[PBEsol on HSE06 geometries] 4H-SiC (P63mc), Mg on Si's site next to Mg on Si's site, 4H polytype, charge 0, spin 2, on the hexagonal site of Si and the quasi-cubic site of Si, about C1 symmetry (remark: such values missed their lab check; a state with opposed spins is lower; the ground state is unsure; not corrected for spin contamination; values under 150 MHz may be the supercell's): DSS = 413 MHz, spin-spin ZFS parameter abs(ESS) = 20 MHz